Relaxed structures from a DFT study of Au on Si's site next to In on Si's site in Si (Fd-3m)

They can include metastable forms and reference structures, such as a clean host or a free molecule. Learned potentials proposed many of the starting structures, and made any amorphous part.

A periodic cell (AuInSi254, charge +1, net moment 1 μB), relaxed in HSE06:
256
Lattice="-10.8781 10.8781 10.8781 10.8781 -10.8781 10.8781 10.8781 10.8781 -10.8781" pbc="T T T"
Si 9.521 9.524 -9.52
Si 10.888 8.171 -8.162
Si 8.16 10.881 -8.161
Si 9.534 6.818 -6.798
Si 6.802 14.951 -6.796
Si 8.146 8.162 -5.454
Si 5.441 5.451 -5.44
Si 5.44 10.877 -5.437
Si 5.444 16.279 -5.405
Si 4.089 4.098 -4.067
Si 9.524 4.082 -4.078
Si 6.798 6.807 -4.078
Si 12.237 6.797 -4.084
Si 9.497 9.522 -4.102
Si 6.8 12.238 -4.075
Si 4.078 14.933 -4.058
Si 10.84 8.151 -2.758
Si 5.436 2.72 -2.717
Si 16.316 2.725 -2.716
Si 2.714 5.447 -2.715
Si 8.151 5.435 -2.725
Si 13.593 5.425 -2.731
Si 5.433 8.16 -2.721
Si 2.718 10.877 -2.719
Si 8.157 10.871 -2.718
Si 5.441 13.583 -2.703
Si 2.725 16.312 -2.716
Si 4.077 1.36 -1.36
Si 9.518 1.359 -1.359
Si 14.958 1.361 -1.361
Si 6.796 4.079 -1.358
Si 12.235 4.069 -1.364
Si 4.078 6.802 -1.358
Si 9.51 6.793 -1.365
Si 14.938 6.788 -1.364
Si 1.359 9.517 -1.361
Si 6.79 9.518 -1.361
Si 12.192 9.51 -1.413
Si 4.075 12.23 -1.352
Si 1.36 14.958 -1.359
Si 13.432 8.062 -0.08
Si 10.878 -0.002 0.002
Si 16.317 0.004 0
Si 2.715 2.72 -0.003
Si 8.139 2.699 -0.003
Si 13.596 2.716 -0.001
Si 5.431 5.436 -0.002
Si 10.834 5.389 -0.012
Si 8.142 8.148 -0.01
Si 2.716 8.159 0
Si 10.869 10.84 -0.003
Si 0.004 10.879 -0.001
Si 5.435 10.875 0.004
Si 2.721 13.598 0.002
Si 8.156 13.594 0.007
Si 0.02 16.336 -0.003
Si 9.515 -1.359 1.359
Si 14.958 -1.356 1.359
Si 6.787 1.347 1.36
Si 1.362 1.358 1.357
Si 12.237 1.359 1.36
Si 17.68 1.361 1.356
Si 9.489 4.047 1.36
Si -1.354 4.073 1.357
Si 4.074 4.076 1.358
Si 14.958 4.071 1.36
Si 12.179 6.728 1.353
Si 1.358 6.795 1.356
Si 6.788 6.793 1.359
Si -1.352 9.518 1.36
Si 4.075 9.518 1.359
Si 9.49 9.507 1.36
Si 1.36 12.238 1.36
Si 6.791 12.239 1.362
Si -1.328 14.986 1.36
Si 4.079 14.961 1.359
Si 1.372 17.689 1.36
Si 5.441 -2.722 2.721
Si 10.873 -2.716 2.722
Si 16.315 -2.714 2.715
Si 2.721 -0.002 2.718
Si 8.155 -0.003 2.72
Si 13.599 0 2.719
Si 0.003 2.716 2.718
Si 5.427 2.709 2.716
Si 10.874 2.712 2.719
Si 16.321 2.716 2.72
Si -2.708 5.427 2.725
Si 2.717 5.438 2.717
Si 8.128 5.41 2.711
Si 13.594 5.425 2.717
Si 10.802 8.078 2.689
Si 0.003 8.155 2.72
Si 5.434 8.161 2.715
Si -2.705 10.882 2.717
Si 2.719 10.877 2.719
Si 8.146 10.877 2.72
Si 0.007 13.602 2.719
Si 5.436 13.602 2.722
Si -2.691 16.348 2.711
Si 2.722 16.321 2.72
Si 4.081 -4.079 4.081
Si 9.515 -4.076 4.083
Si 14.958 -4.07 4.081
Si 1.364 -1.355 4.08
Si 6.798 -1.361 4.081
Si 12.239 -1.359 4.076
Si 17.671 -1.354 4.07
Si -1.358 1.36 4.077
Si 4.074 1.355 4.081
Si 9.517 1.355 4.078
Si 14.96 1.36 4.08
Si 1.36 4.077 4.077
Si 6.779 4.063 4.08
Si 12.235 4.07 4.08
Si 14.951 6.744 4.124
Si -1.354 6.796 4.082
Si 4.074 6.805 4.07
Si 9.47 6.753 4.092
Si 12.101 9.379 4.108
Si -4.024 9.524 4.124
Si 1.36 9.516 4.08
Si 6.789 9.518 4.081
Si -1.351 12.24 4.08
Si 4.078 12.237 4.076
Si 9.505 12.23 4.082
Si -4.034 15.006 4.092
Si 1.364 14.959 4.078
Si 5.438 -5.434 5.445
Si 10.875 -5.435 5.442
Si 2.72 -2.719 5.438
Si 8.153 -2.719 5.445
Si 13.594 -2.716 5.44
Si -0.001 0.001 5.436
Si 5.439 0 5.438
Si 10.881 0 5.435
Si -2.715 2.715 5.443
Si 2.718 2.72 5.436
Si 8.158 2.717 5.434
Si 13.599 2.714 5.44
Si 0.005 5.434 5.443
Si 10.874 5.429 5.437
Si 5.436 5.452 5.424
Si 13.604 8.138 5.443
Si 2.721 8.158 5.441
Si 8.147 8.157 5.439
Si -5.42 10.872 5.442
Si 0.005 10.877 5.44
Si 5.436 10.882 5.44
Si 10.859 10.869 5.443
Si -2.71 13.602 5.437
Si 2.72 13.595 5.435
Si 0.002 16.318 5.434
Si -2.682 8.154 5.473
Si 9.516 -6.796 6.799
Si 6.791 -4.072 6.812
Si 12.234 -4.075 6.801
Si 4.079 -1.36 6.797
Si 9.525 -1.36 6.792
Si 14.955 -1.358 6.798
Si 1.361 1.359 6.798
Si 6.801 1.36 6.794
Si 12.24 1.357 6.796
Si -1.358 4.078 6.803
Si 4.076 4.101 6.776
Si 9.515 4.073 6.801
Si -4.077 6.796 6.801
Si 1.359 6.798 6.802
Si 6.791 6.8 6.8
Si 12.224 6.787 6.807
Si -1.336 9.519 6.82
Si 4.077 9.521 6.798
Si 9.5 9.508 6.812
Si 1.363 12.236 6.796
Si 6.795 12.242 6.801
Si -4.068 12.252 6.807
Si 4.079 14.951 6.792
Si 8.173 0.005 8.147
Si 5.447 2.758 8.12
Si 8.155 -5.435 8.162
Si 5.428 -2.708 8.176
Si 10.872 -2.718 8.162
Si 2.721 -0.002 8.155
Si 0.005 2.714 8.164
Si 10.885 2.72 8.154
Si -2.716 5.436 8.164
Si 2.727 5.441 8.16
Si 8.162 5.446 8.153
Si -5.441 8.16 8.15
Si 0.015 8.156 8.175
Si 5.437 8.164 8.157
Si 10.877 8.161 8.161
Si -2.714 10.872 8.162
Si 2.721 10.88 8.159
Si 8.15 10.884 8.163
Si 0 13.59 8.154
Si 9.52 -9.515 9.513
Si 6.793 -6.789 9.524
Si 12.234 -6.8 9.513
Si 9.508 -4.074 9.524
Si 6.81 -1.34 9.513
Si -1.364 1.365 9.522
Si 4.088 1.406 9.465
Si 9.529 1.363 9.514
Si -4.08 4.079 9.522
Si 1.354 4.084 9.522
Si 6.805 4.088 9.513
Si -6.798 6.802 9.515
Si -1.36 6.799 9.522
Si 4.079 6.808 9.517
Si 9.519 6.802 9.52
Si -9.519 9.521 9.518
Si -4.083 9.517 9.515
Si 1.367 9.522 9.526
Si 6.795 9.52 9.52
Si 5.535 0.166 10.798
Si 10.877 -10.874 10.875
Si 8.158 -8.154 10.874
Si 5.428 -5.43 10.889
Si 10.874 -5.439 10.874
Si 8.149 -2.709 10.889
Si 2.758 2.729 10.875
Si 8.208 2.764 10.866
Si -5.439 5.441 10.878
Si 0.003 5.441 10.885
Si 5.449 5.456 10.868
Si -8.153 8.164 10.875
Si -2.721 8.158 10.878
Si 2.722 8.163 10.882
Si 8.161 8.167 10.876
Si -5.445 10.872 10.875
In 4.107 -1.388 12.196
Si 1.317 1.404 12.18
Si 6.87 1.418 12.231
Si -1.362 4.082 12.234
Si 4.091 4.108 12.238
Si -4.078 6.797 12.237
Si 1.359 6.807 12.241
Si 6.804 6.81 12.237
Si -6.796 9.516 12.238
Si 6.804 -4.084 12.254
Si 0 2.72 13.621
Si 5.519 2.795 13.567
Si -2.72 5.439 13.605
Si 2.721 5.452 13.598
Si 5.525 -2.806 13.764
Au 2.57 0.15 13.866
Si 4.218 1.497 14.986
Si -4.083 4.082 14.961
Si 1.367 4.093 14.96
Si -2.723 2.723 16.32
Si 2.728 2.738 16.321
Si 4.071 -1.352 17.668
Si 1.368 1.351 17.662
Si 2.718 0.002 19.035
Si 0.003 2.716 19.024

A periodic cell (AuInSi254, net moment 2 μB), relaxed in r2SCAN:
256
Lattice="-10.8885 10.8885 10.8885 10.8885 -10.8885 10.8885 10.8885 10.8885 -10.8885" pbc="T T T"
Si 9.527 9.528 -9.524
Si 10.89 8.169 -8.165
Si 8.165 10.888 -8.164
Si 9.532 6.81 -6.802
Si 6.807 9.526 -6.802
Si 10.885 5.445 -5.44
Si 16.33 5.443 -5.445
Si 8.167 8.164 -5.44
Si 13.608 8.166 -5.442
Si 10.887 10.886 -5.442
Si 8.165 13.608 -5.445
Si 6.801 6.797 -4.087
Si 12.247 6.808 -4.077
Si 4.086 9.526 -4.081
Si 9.529 9.526 -4.077
Si 6.802 12.249 -4.086
Si 4.083 14.969 -4.081
Si 10.885 2.727 -2.721
Si 16.33 2.721 -2.723
Si 8.166 5.445 -2.722
Si 13.61 5.439 -2.728
Si 2.718 5.454 -2.713
Si 5.448 8.164 -2.721
Si 10.896 8.175 -2.708
Si 2.724 10.888 -2.723
Si 8.16 10.889 -2.728
Si 5.443 13.608 -2.723
Si 2.723 16.308 -2.697
Si 4.082 1.361 -1.36
Si 9.532 1.364 -1.356
Si 14.969 1.363 -1.36
Si 1.361 4.084 -1.357
Si 6.801 4.08 -1.369
Si 12.247 4.089 -1.359
Si 17.693 4.079 -1.362
Si 4.086 6.81 -1.356
Si 9.53 6.809 -1.358
Si 14.974 6.796 -1.371
Si 1.363 9.528 -1.361
Si 6.811 9.526 -1.359
Si 4.084 12.247 -1.36
Si 9.517 12.253 -1.371
Si 6.8 14.971 -1.362
Si 1.358 20.414 -1.358
Si 20.4 1.358 -1.344
Si 1.361 14.956 -1.346
Si 4.079 17.678 -1.344
Si -0.001 0 0.003
Si 5.444 0.002 0.001
Si 10.89 0.002 0.002
Si 16.322 0.002 0.009
Si 2.724 2.723 0.001
Si 8.167 2.727 -0.002
Si 13.608 2.725 -0.001
Si 19.047 2.722 0.011
Si 0.002 5.444 0.003
Si 5.448 5.445 -0.002
Si 16.335 5.439 -0.002
Si 10.896 5.458 0.008
Si 2.723 8.169 0.002
Si 8.18 8.175 0.008
Si 0.002 10.888 -0.001
Si 5.446 10.886 -0.001
Si 2.724 13.6 0.009
Si 8.16 13.614 -0.002
Si 0.003 16.332 0.003
Si 5.443 16.325 0.011
Si 4.079 -1.356 1.361
Si 9.527 -1.358 1.362
Si 14.967 -1.361 1.366
Si 1.365 1.357 1.361
Si 6.807 1.365 1.36
Si 12.25 1.364 1.362
Si 17.688 1.36 1.368
Si -1.346 4.067 1.362
Si 4.086 4.085 1.36
Si 9.529 4.089 1.359
Si 14.971 4.083 1.36
Si 1.363 6.806 1.362
Si 6.811 6.808 1.359
Si 12.262 6.823 1.374
Si -1.359 9.525 1.359
Si 4.085 9.528 1.362
Si 9.544 9.54 1.374
Si 1.36 12.246 1.366
Si 6.804 12.249 1.36
Si -1.358 14.972 1.361
Si 4.081 14.966 1.368
Si 1.361 17.694 1.364
Si 5.433 -2.713 2.724
Si 10.887 -2.719 2.721
Si 16.333 -2.721 2.724
Si 2.721 0 2.723
Si 8.165 0.003 2.721
Si 13.61 0.002 2.722
Si 0.009 2.712 2.724
Si 5.442 2.721 2.721
Si 10.887 2.725 2.72
Si 16.329 2.723 2.724
Si -2.698 5.419 2.724
Si 2.724 5.444 2.721
Si 8.16 5.439 2.722
Si 13.612 5.443 2.724
Si 0.002 8.166 2.721
Si 5.446 8.166 2.72
Si 10.887 8.166 2.747
Si -2.718 10.888 2.722
Si 2.723 10.888 2.722
Si 8.164 10.89 2.724
Si 0.001 13.611 2.724
Si 5.445 13.608 2.724
Si -2.713 16.342 2.718
Si 2.721 16.332 2.725
Si 4.08 -4.082 4.085
Si 9.511 -4.066 4.08
Si 14.971 -4.082 4.083
Si 1.361 -1.36 4.085
Si 6.799 -1.354 4.081
Si 12.254 -1.361 4.079
Si -1.361 1.359 4.085
Si 4.082 1.361 4.083
Si 9.528 1.363 4.081
Si 14.971 1.361 4.083
Si -4.082 4.08 4.084
Si 1.368 4.078 4.081
Si 6.802 4.08 4.082
Si 12.248 4.083 4.083
Si -1.345 6.79 4.08
Si 4.084 6.807 4.081
Si 9.517 6.796 4.086
Si 14.972 6.802 4.084
Si -4.051 9.49 4.075
Si 1.36 9.532 4.079
Si 6.804 9.527 4.083
Si -1.361 12.249 4.083
Si 4.082 12.249 4.083
Si 9.523 12.25 4.084
Si 1.359 14.974 4.086
Si 12.174 9.453 4.243
Si 10.865 -5.419 5.45
Si 8.158 -2.711 5.444
Si 13.612 -2.721 5.445
Si 5.441 0.003 5.445
Si 10.897 0.002 5.434
Si 16.331 -0.001 5.443
Si 2.724 2.72 5.445
Si 8.165 2.721 5.442
Si 13.612 2.723 5.442
Si -5.444 5.442 5.445
Si 0.01 5.437 5.444
Si 5.443 5.443 5.442
Si 10.886 5.439 5.447
Si -2.698 8.144 5.45
Si 2.724 8.176 5.434
Si 8.16 8.164 5.447
Si 0.001 10.891 5.445
Si 5.445 10.891 5.442
Si -2.732 13.604 5.437
Si 2.72 13.609 5.443
Si 13.607 8.113 5.498
Si -5.393 10.776 5.496
Si 10.835 10.885 5.498
Si 9.523 -6.804 6.807
Si 14.956 -6.804 6.806
Si 6.804 -4.084 6.801
Si 12.249 -4.079 6.806
Si 4.082 -1.362 6.805
Si 9.542 -1.36 6.789
Si 1.36 1.361 6.805
Si 6.806 1.362 6.802
Si 12.256 1.359 6.8
Si -1.363 4.083 6.801
Si 4.083 4.085 6.802
Si 9.526 4.079 6.805
Si -4.082 6.801 6.807
Si 1.361 6.821 6.789
Si 6.8 6.804 6.805
Si 12.245 6.766 6.843
Si -6.814 9.489 6.838
Si -1.358 9.528 6.806
Si 4.081 9.535 6.8
Si 9.487 9.523 6.843
Si -4.083 12.235 6.806
Si 1.359 12.253 6.807
Si 6.802 12.25 6.807
Si -1.37 14.968 6.802
Si 4.081 14.969 6.802
Si 8.191 0.002 8.141
Si 2.723 5.469 8.141
Si 10.865 -8.16 8.191
Si 8.163 -5.443 8.168
Si 5.447 -2.724 8.161
Si 10.891 -2.719 8.166
Si 2.723 0.002 8.165
Si -0.003 2.725 8.161
Si 5.445 2.723 8.164
Si 10.899 2.722 8.159
Si -2.721 5.441 8.168
Si 8.167 5.446 8.163
Si -5.439 8.144 8.191
Si 0.003 8.169 8.166
Si 5.443 8.177 8.159
Si 10.884 8.163 8.173
Si -8.168 10.888 8.171
Si -2.713 10.885 8.176
Si 2.721 10.891 8.166
Si 8.14 10.89 8.191
Si -5.452 13.604 8.157
Si 9.533 -4.085 9.525
Si 6.842 -1.365 9.488
Si 1.373 -1.348 9.545
Si 4.083 1.362 9.524
Si 9.544 1.358 9.512
Si 1.356 4.121 9.488
Si 6.806 4.085 9.523
Si -1.364 6.811 9.525
Si 4.079 6.823 9.512
Si 9.524 6.803 9.533
Si -4.083 9.528 9.531
Si 1.361 9.531 9.528
Si 6.788 9.528 9.543
Si 5.497 -0.003 10.835
Si 2.718 2.776 10.835
Si 2.747 -2.723 10.888
Si 8.172 -2.726 10.885
Si -0.001 0.026 10.888
Si 8.191 2.728 10.865
Si -0.004 5.451 10.885
Si 5.449 5.469 10.865
Si -8.168 8.166 10.892
Si -2.723 8.169 10.892
Si 2.721 8.17 10.888
Si 8.165 8.17 10.891
Si 6.842 -4.122 12.245
Si 4.243 -1.435 12.175
Si 6.837 1.353 12.211
Si 1.286 1.521 12.175
Si -1.401 4.121 12.245
Si 4.075 4.116 12.211
Si 1.358 6.808 12.247
Si 6.805 6.81 12.25
Si -4.1 6.821 12.25
Si 5.496 2.775 13.497
Si 5.497 -2.775 13.607
In 2.713 -0.008 13.603
Si -0.054 2.776 13.607
Si 2.721 5.449 13.61
Si -2.748 5.469 13.612
Si -4.087 4.085 14.972
Si 1.322 4.116 14.964
Si 6.806 4.085 14.957
Au 4.288 1.566 15.176
Si -2.725 2.723 16.334
Si 5.436 5.435 16.326
Si 2.609 2.774 16.384
Si 1.322 1.353 17.726

A periodic cell (AuInSi254), relaxed in r2SCAN:
256
Lattice="-10.8885 10.8885 10.8885 10.8885 -10.8885 10.8885 10.8885 10.8885 -10.8885" pbc="T T T"
Si 9.535 9.536 -9.53
Si 10.903 8.182 -8.169
Si 8.171 10.892 -8.168
Si 9.549 6.831 -6.804
Si 6.809 14.961 -6.799
Si 8.158 8.173 -5.454
Si 10.89 5.447 -5.446
Si 5.447 5.459 -5.444
Si 5.451 10.888 -5.436
Si 5.446 16.289 -5.409
Si 4.085 4.099 -4.08
Si 9.527 4.084 -4.084
Si 6.805 6.815 -4.081
Si 12.249 6.804 -4.082
Si 4.084 9.53 -4.079
Si 9.512 9.531 -4.097
Si 6.818 12.246 -4.068
Si 4.084 14.941 -4.055
Si 16.336 2.724 -2.723
Si 8.161 5.443 -2.725
Si 13.607 5.428 -2.732
Si 5.445 8.171 -2.718
Si 10.86 8.166 -2.747
Si 2.722 10.887 -2.718
Si 8.184 10.885 -2.702
Si 5.451 13.592 -2.701
Si 2.724 16.302 -2.697
Si 6.799 4.08 -1.365
Si 12.243 4.069 -1.366
Si 4.082 6.809 -1.36
Si 9.523 6.8 -1.362
Si 14.947 6.792 -1.358
Si 1.359 9.527 -1.358
Si 6.809 9.526 -1.354
Si 12.213 9.522 -1.391
Si 4.083 12.239 -1.348
Si 1.362 14.955 -1.343
Si 13.453 8.066 -0.061
Si 16.33 0.003 0.003
Si 2.719 2.724 -0.008
Si 8.143 2.7 -0.007
Si 13.609 2.716 -0.003
Si 5.44 5.444 -0.003
Si 10.845 5.391 -0.008
Si 16.321 5.448 0.011
Si 2.72 8.167 0.001
Si 8.171 8.165 0.003
Si -0.001 10.888 0.003
Si 5.448 10.885 0.008
Si 2.725 13.6 0.013
Si 0.02 16.35 0.001
Si 9.52 -1.359 1.357
Si 14.97 -1.355 1.363
Si 6.788 1.347 1.358
Si 1.365 1.36 1.357
Si 12.245 1.359 1.357
Si 17.699 1.362 1.357
Si 9.494 4.047 1.36
Si -1.355 4.076 1.359
Si 4.078 4.081 1.357
Si 14.969 4.072 1.364
Si 12.184 6.732 1.361
Si 1.357 6.802 1.357
Si 6.803 6.801 1.361
Si -1.362 9.527 1.364
Si 4.083 9.526 1.361
Si 9.535 9.516 1.378
Si 1.36 12.244 1.369
Si 6.808 12.248 1.368
Si -1.33 15.003 1.363
Si 4.086 14.974 1.361
Si 1.376 17.707 1.361
Si 5.445 -2.724 2.723
Si 10.882 -2.716 2.724
Si 16.331 -2.713 2.721
Si 2.722 -0.004 2.72
Si 8.159 -0.003 2.721
Si 13.609 0.001 2.724
Si 0.005 2.718 2.72
Si 5.423 2.704 2.718
Si 10.882 2.713 2.72
Si 16.338 2.716 2.723
Si -2.714 5.43 2.726
Si 2.719 5.444 2.718
Si 8.121 5.397 2.719
Si 13.605 5.426 2.722
Si 10.798 8.053 2.726
Si -0.001 8.162 2.721
Si 5.445 8.169 2.717
Si 2.723 10.885 2.724
Si 8.17 10.885 2.725
Si 0.003 13.615 2.724
Si 5.447 13.615 2.724
Si 2.726 16.336 2.723
Si -2.687 16.374 2.717
Si 4.086 -4.084 4.087
Si 9.521 -4.075 4.089
Si 14.972 -4.07 4.086
Si 1.368 -1.356 4.087
Si 6.801 -1.362 4.086
Si 12.248 -1.358 4.083
Si 17.691 -1.354 4.078
Si -1.356 1.36 4.084
Si 4.072 1.352 4.086
Si 9.524 1.355 4.081
Si 14.977 1.359 4.087
Si 1.36 4.083 4.082
Si 6.774 4.055 4.083
Si 12.244 4.07 4.087
Si 9.462 6.733 4.095
Si 14.96 6.745 4.138
Si -1.362 6.804 4.086
Si 4.08 6.814 4.071
Si 12.131 9.33 4.118
Si -4.053 9.534 4.117
Si 1.358 9.526 4.08
Si 6.806 9.525 4.084
Si 4.085 12.249 4.078
Si 9.545 12.23 4.086
Si -1.362 12.251 4.081
Si -4.033 15.034 4.089
Si 1.364 14.974 4.083
Si 10.884 -5.433 5.448
Si 2.723 -2.723 5.447
Si 13.607 -2.716 5.449
Si 0.003 0.002 5.446
Si 5.44 -0.001 5.447
Si 10.889 -0.001 5.443
Si 2.718 2.723 5.444
Si 8.162 2.714 5.44
Si 13.613 2.714 5.448
Si 0.001 5.443 5.447
Si 5.439 5.457 5.427
Si 2.723 8.172 5.439
Si 8.156 8.156 5.446
Si 10.878 10.835 5.444
Si 0 10.888 5.442
Si 5.447 10.893 5.441
Si -2.723 13.616 5.438
Si 2.723 13.607 5.438
Si 5.447 -5.442 5.451
Si 8.158 -2.719 5.453
Si -2.715 2.716 5.451
Si 10.878 5.422 5.451
Si 13.585 8.098 5.481
Si -2.699 8.168 5.469
Si 9.527 -6.803 6.804
Si 6.795 -4.074 6.823
Si 12.244 -4.075 6.811
Si 4.081 -1.361 6.811
Si 9.53 -1.358 6.802
Si 1.364 1.36 6.811
Si 6.806 1.361 6.801
Si 12.252 1.356 6.805
Si -1.358 4.081 6.812
Si 4.079 4.109 6.78
Si 9.521 4.069 6.81
Si -4.084 6.802 6.805
Si 1.359 6.815 6.799
Si 6.796 6.806 6.805
Si 12.237 6.758 6.841
Si -1.347 9.529 6.82
Si 4.083 9.534 6.799
Si 9.507 9.517 6.822
Si 1.361 12.247 6.799
Si -4.107 12.255 6.78
Si 6.81 12.252 6.804
Si 4.084 14.963 6.798
Si 5.452 2.765 8.125
Si -5.456 8.174 8.144
Si -2.738 10.886 8.149
Si 8.163 -5.442 8.169
Si 13.606 -5.436 8.168
Si 5.43 -2.711 8.192
Si 10.88 -2.719 8.174
Si 2.728 0.003 8.175
Si 8.173 0.002 8.161
Si 0.009 2.72 8.178
Si 10.894 2.716 8.167
Si -2.721 5.443 8.171
Si 2.727 5.462 8.155
Si 8.17 5.452 8.161
Si 0.009 8.168 8.177
Si 5.443 8.177 8.161
Si 10.885 8.159 8.17
Si 2.723 10.891 8.163
Si 8.156 10.887 8.174
Si -5.452 13.611 8.159
Si -0.004 13.602 8.159
Si 6.8 -6.798 9.533
Si 12.244 -6.808 9.516
Si 9.512 -4.076 9.536
Si 6.804 -1.332 9.533
Si 4.102 1.42 9.475
Si 9.535 1.363 9.525
Si -4.078 4.08 9.534
Si 1.362 4.11 9.516
Si 6.813 4.097 9.52
Si -6.804 6.807 9.519
Si -1.362 6.808 9.53
Si 4.083 6.824 9.52
Si 9.528 6.807 9.532
Si -4.094 9.525 9.515
Si 1.365 9.533 9.53
Si 6.799 9.532 9.533
Si -6.812 12.248 9.518
Si -1.375 12.246 9.515
Si 4.085 12.25 9.524
Si -1.334 1.359 9.56
Si 5.517 0.161 10.827
Si 8.169 -8.165 10.882
Si 10.883 -5.445 10.882
Si 8.146 -2.711 10.903
Si 0.05 -0.012 10.937
Si -2.714 2.719 10.899
Si 2.765 2.773 10.86
Si 8.216 2.769 10.877
Si -5.442 5.447 10.886
Si 0.003 5.451 10.893
Si 5.461 5.479 10.871
Si -8.16 8.171 10.882
Si -2.729 8.169 10.883
Si 2.722 8.175 10.89
Si 8.172 8.178 10.887
Si -5.454 10.883 10.88
Si -0.008 10.888 10.882
In 4.083 -1.365 12.237
Si 1.43 1.441 12.231
Si 6.87 1.429 12.233
Si 4.106 4.136 12.236
Si -4.081 6.804 12.248
Si 6.816 6.826 12.25
Si -6.804 9.524 12.247
Si 6.801 -4.092 12.271
Si -1.354 4.085 12.252
Si 1.359 6.818 12.251
Si 8.166 0.007 13.603
Si 0.02 2.723 13.625
Si 5.533 2.826 13.574
Si -2.719 5.445 13.616
Si 2.725 5.462 13.609
Si 5.508 -2.814 13.768
Au 2.51 0.103 13.923
Si 4.162 1.519 14.89
Si -4.078 4.083 14.977
Si 1.365 4.107 14.976
Si 5.406 0.013 16.276
Si -2.71 2.716 16.327
Si 2.733 2.74 16.317
Si 4.059 -1.358 17.659
Si 1.367 1.342 17.656
Si 2.719 0 19.04
Si 0.01 2.712 19.03
Si 1.362 -1.361 20.408
Si -1.357 1.363 20.404
Si 0.004 0.005 21.769
